{"formula": "AlN", "sg": "P63mc", "case": "primary knock-on aluminum atom, wurtzite, coordinated by 4 N, 192-atom supercell at 0 K, recoil direction about 3° from [0001] and 3° from the direction to a bonded neighbor, impact parameter 0.1 Å with the N atom 1.9 Å ahead, single trajectory at a recoil energy of 106 eV", "xc": "PBEsol on r²SCAN geometries", "remark": "not checked against measurements", "potential energy over the perfect crystal's (at the trajectory's highest frame) [eV]": 69.97}
{"formula": "SiO2", "case": "primary knock-on oxygen atom, α-quartz structure, PKA coordinated by 2 Si, 180-atom supercell, T = 0 K, recoil directed toward a bonded neighbor ~3° off that bond axis, 3° from the direction to a bonded atom and 71° from the c axis, impact parameter 0.1 Å to the Si atom 1.6 Å ahead, single trajectory at a PKA energy of 51.4 eV", "xc": "r²SCAN", "remark": "not checked against measurements; the pseudopotentials are a few % off in the closest collision", "potential energy over the perfect crystal's (at the trajectory's highest frame) [eV]": 38.45}
{"formula": "HfO2", "case": "primary knock-on oxygen atom, baddeleyite-type monoclinic phase, a < b < c, β = 99°, 3 Hf neighbours, 192 atoms at 0 K, PKA launched ≈3° from [-100], at 59° to the closest bond vector, impact parameter 1.0 Å to the Hf atom 3.4 Å along the path, one run with a 42.8 eV PKA", "xc": "HSE06 on r²SCAN geometries", "remark": "not checked against measurements; the pseudopotentials are a few % off in the closest collision", "potential energy over the perfect crystal's (at the trajectory's highest frame) [eV]": 34.03}
{"formula": "AlSb", "sg": "F-43m", "case": "recoiling Al atom, bonded to 4 Sb, 144-atom cell at 0 K, kicked about 3° off [-1-1-1], 68° from pointing at a bonded neighbour, on a line that passes 2.3 Å from the Sb atom 4.6 Å ahead, one trajectory after a recoil of 24.8 eV", "xc": "r²SCAN molecular dynamics", "potential energy over the perfect crystal's (at 3.39 fs) [eV]": 0.54, "potential energy over the perfect crystal's (at 5.1 fs) [eV]": 0.98, "potential energy over the perfect crystal's (at 7.7 fs) [eV]": 1.58, "potential energy over the perfect crystal's (at 11.21 fs) [eV]": 2.18, "potential energy over the perfect crystal's (at 16.56 fs) [eV]": 3.05, "potential energy over the perfect crystal's (at 23.91 fs) [eV]": 4.79}